Calculated properties

- VMoNi8 (P4/m, #83): DFT-HSE06 density of states within about 0.2 eV of the Fermi energy 0.577 states/eV per atom, Voigt–Reuss–Hill shear modulus 88.74 GPa, Hill Young's modulus E_H 236.7 GPa, elastic constant C11 331.2 GPa, elastic constant C12 167.2 GPa, elastic constant C13 207.1 GPa
- Hf5Sb (Cmmm, #65), at 0.5 GPa: SCAN+rVV10 density of states within about 0.2 eV of the Fermi energy 0.960 states/eV per atom
- Rh4Sb4SeS3 (R3, #146), (0001) in-plane biaxial strain of +1.5%: DFT-HSE06 strain perpendicular to the (0001) plane -1.111 %
- ScGeBiTe4, sheet, +3% biaxial strain in its plane: DFT-PBEsol (remark: doubtful) VBM depth below vacuum 5.80 eV
- TiAg2Al (Fm-3m, #225): SevenNet-0 (machine-learned potential) mean atomic volume 16.9 Å3/atom
- Ga2AlAs3 (Cmc21, #36), uniaxial strain ε = -0.5% along [100]: DFT-HSE06 longest As bond length in the first coordination shell 2.466 Å, mean ε_trans 0.128 %
- L12 FePd3 (Pm-3m), at 2.5 GPa: DFT-r2SCAN density of states within about 0.2 eV of the Fermi energy 0.541 states/eV per atom, spin polarization around the Fermi energy -49.41 %, largest local magnetic moment (spin contribution) 3.567 μB [experiment: FePd3 (Cu3Au type, Pm-3m) at ambient pressure: ordered moment 2.7 μB (for Fe)]
- Ag3LaGa2O6 (C2/m, #12), uniaxial strain ε = -2% along [100]: DFT (LDA) computed energy gap 1.05 eV
- NiAu5 (C2/m, #12): DFT-PBEsol density of states within about 0.2 eV of the Fermi energy 0.455 states/eV per atom
- MgY2Ag (Fm-3m, #225): rSCAN (remark: doubtful: it includes the strain energy of another functional's geometry) energy relative to the P4/mmm phase 45.45 meV/atom
- SrAg2GeS4 (Pmn21, #31), (100) in-plane biaxial strain of +3%: Hartree-Fock computed energy gap 9.15 eV [experiment: unstrained SrAg2GeS4 (tetragonal): band gap 1.73 eV]
- TaMnNi2 (P4/mmm, #123): PBEsol+SOC net magnetization 0.44 μ_B/atom
- Fr2AsOF5 (I4mm, #107), uniaxial strain ε = -0.8% along [110]: DFT-r2SCAN (remark: doubtful) hole eff. mass (directional harmonic avg.) 2.800 mₑ
- Zr2TiVS8 (P-3m1, #164), at 4 GPa: r2SCAN+D3(BJ)+SOC largest local magnetic moment (spin contribution) 1.289 μB, maximum on-site orbital magnetic moment (absolute value) 0.016 μB
- CaSnC2O6 (R-3, #148): DFT-HSE06 mean atomic volume 13.3 Å3/atom
- CH4N2S (P21/c, #14), at 4 GPa: vdW-DF-C09 (remark: doubtful) electron effective mass 0.88 mₑ